AlNbIr2 (P4/mmm) was studied in r2SCAN meta-GGA, where its shear modulus equals 142 GPa, its Young modulus equals 362 GPa, its Poisson ratio (ν) equals 0.27, its D_calc equals 14.3 g/cm^3, its bulk modulus of elasticity equals 266 GPa and its universal elastic anisotropy (AU) equals 0.16. CuYGe (P63/mmc) was studied in r2SCAN meta-GGA, where its shear modulus equals 59.8 GPa, its Young modulus equals 149 GPa, its Poisson ratio (ν) equals 0.24, its D_calc equals 6.52 g/cm^3, its bulk modulus of elasticity equals 92.6 GPa and its universal elastic anisotropy (AU) equals 0.44. Within r2SCAN meta-GGA, CaMg2Si2 (I4/mmm) is found to have a shear modulus of 35.9 GPa, a Young modulus of 89.5 GPa, a Poisson ratio (ν) of 0.24, a D_calc of 2.25 g/cm^3, a bulk modulus of elasticity of 57.9 GPa and a universal elastic anisotropy (AU) of 0.24. Rh2EuGe2 (I4/mmm) was studied in r2SCAN meta-GGA, where its shear modulus equals 66.0 GPa, its Young modulus equals 164 GPa, its Poisson ratio (ν) equals 0.24, its D_calc equals 9.11 g/cm^3, its bulk modulus of elasticity equals 105 GPa and its universal elastic anisotropy (AU) equals 0.30.